DFT results

tetragonal intermetallic Ni<sub>12</sub>HgAl<sub>3</sub> in P4/mmm, #123 by PBEsol -> calculated energy gap 0.00 eV
Pb3S2Se in I4/mmm, +0.8% biaxial strain in the (001) plane by HSE06@PBE -> calculated energy gap 0.81 eV
rhombohedral Sr<sub>3</sub>WO<sub>6</sub> (strontium tungsten oxide) in R-3, #148, at the lattice parameters of Ca<sub>3</sub>WO<sub>6</sub> by HSE03 -> calculated energy gap 4.55 eV
LaTa3O9 in C2/m by PBEsol -> calculated energy gap 2.29 eV [measured: LaTa3O9 (perovskite): band gap 3.87 eV]
ScGaAl2N4 in Cm, -4.5% uniaxial strain along [010] by r2SCAN -> calculated energy gap 3.34 eV
Al4PAs3 in Pmm2 by PBE+D3(BJ) -> calculated energy gap 1.32 eV
monoclinic RuPdNi<sub>2</sub>Ge<sub>4</sub> (ruthenium palladium nickel germanide) in Pm, #6, ε<sub>biax</sub> = -2.25% in the (001) plane by LDA -> calculated energy gap 0.00 eV
orthorhombic Zn<sub>2</sub>Cd<sub>4</sub>SeTe<sub>5</sub> in Pmm2, #25 by PBE0@PBE -> calculated energy gap 2.12 eV
TiZr<sub>2</sub>S<sub>6</sub> (titanium zirconium sulfide), two-dimensional (2D) nanosheet, uniaxial strain of -1.2% in the sheet plane, transverse to the shortest primitive vector by PBE -> calculated energy gap 0.54 eV
monoclinic ordered In<sub>0.75</sub>Ga<sub>0.25</sub>N in Pm, #6, shear strain of +2.4% between the [010] and [100] directions by mBJ -> calculated energy gap 1.10 eV
SnGeSb<sub>4</sub>Te<sub>8</sub>, two-dimensional (2D) nanosheet by rSCAN -> calculated energy gap 0.36 eV
trigonal intermetallic Co<sub>3</sub>PdPt<sub>2</sub> in P3m1, #156, at the lattice parameters of Co<sub>3</sub>PdNi<sub>2</sub> by revPBE -> calculated energy gap 0.00 eV